Simulation summary

spinel Ni$_{2}$GeO$_{4}$ by the spin-polarised Bethe-Salpeter equation (on G0W0's levels from HSE06) => lowest d-d exciton energy (BSE) 0.94 eV
MnVO$_{4}$ (Imma) by the spin-polarised Bethe-Salpeter equation (on G0W0's levels from HSE06) => lowest d-d exciton energy (BSE) 1.83 eV
VO (Pmmn) by the spin-polarised Bethe-Salpeter equation (on G0W0's levels from HSE06) => lowest d-d exciton energy (BSE) 1.50 eV
PdZrF6 (R-3) by the spin-polarised Bethe-Salpeter equation (on G0W0's levels from HSE06) => lowest d-d exciton energy (BSE) 0.91 eV